## Ba<sub>2</sub>CsAsBr<sub>2</sub> [Amm2, no. 38]
SCAN results
calculated band gap: 1.27 eV

## Ge<sub>4</sub>Bi<sub>3</sub>SbSe<sub>10</sub> [Pm, no. 6]
HSE06 results
calculated band gap: 0.54 eV